Simulation summary

When one impact of a neutral 75 eV Ar atom on Si(100)-(2×1), with one Cl on each dimer atom (incident along the normal, aimed at a point 0.1 Å from the middle of the widest gap between the top atoms, on a line that passes 1.90 Å from Si 1.2 Å below the top and 0.15 Å from Si 2.5 Å below the top, slab at 0 K, depths below the host's highest atom, negative above it) is calculated with r2SCAN molecular dynamics (remark: one trajectory, not a mean), the kinetic energy of the slab (at 21.3 fs) is 0.14 eV, the kinetic energy of the slab (at 24.7 fs) is 0.17 eV, the kinetic energy of the slab (at 33.9 fs) is 21.74 eV, the kinetic energy of the slab (at 44.3 fs) is 63.69 eV, the kinetic energy of the slab (at 187.4 fs) is 5.20 eV and the kinetic energy of the slab (at 355.4 fs) is 3.33 eV.

When the gas-phase RhCl(CO)<sub>2</sub> + In(CH<sub>3</sub>)<sub>3</sub> ligand-exchange product complex before dissociation into Rh(CH<sub>3</sub>)(CO)<sub>2</sub> and In(CH<sub>3</sub>)<sub>2</sub>Cl (total electron spin 0) is calculated with ωB97M-V//ωB97X-D3(BJ) (remark: not checked against measurements), the enthalpy at 298 K relative to the separated reactants is -168.9 kJ/mol.

We ran HSE06-D3(BJ) on r2SCAN+rVV10 geometries on a bilayer of α-In2Se3-type Al2Te3 (fourfold side down) in AbBcA CbBaC stacking (registry given bottom first, anions in caps) (remark: not checked against measurements; rough, as the gap is nearly or fully closed) and found that its electrostatic potential step (vacuum above minus below) is -2832.3 mV.

We ran RPBE ΔSCF on r2SCAN+rVV10 geometries on a C atom (bonded to 3 H and C) of intact adsorbed BuSH on clean NiSi(010) (Pnma setting, b the shortest axis) (adsorption density 0.89 nm⁻²) (remark: its lab check passed, but had no case like this; the thin slab distorts; the surface is metastable, as it has a lower form; at best metastable, as a reacted form is lower; the hole is probably overscreened in this small cell) and found that its core-level C 1s binding energy (from the Fermi level, calibrated to one measured line) is 284.80 eV.